crystal, case, functional, remark, isotropic ²⁷Al hyperfine coupling a [MHz], axial ²⁷Al hyperfine coupling b (A∥ = a + 2b) [MHz]
wurtzite aluminium nitride, "v_{N}-B_{Al} pair, charge 0, spin 1/2, about Cs symmetry, nucleus: Al with 3 N at 1.90 to 1.92 Å, 3.34 Å from the atom with the most spin, mean of 2 alike", PBEsol on HSE06 geometries, the isotropic part lacks core polarization, 8.87, 2.61
sapphire (aluminum(III) oxide), "Y_{Al}-Mg_{Al} pair, charge 0, spin 1/2, about C1 symmetry, nucleus: Al with 6 O at 1.85 to 1.98 Å, 1.87 Å from the atom with the most spin", r2SCAN on HSE06 geometries, the isotropic part lacks core polarization, -14.8, 0.67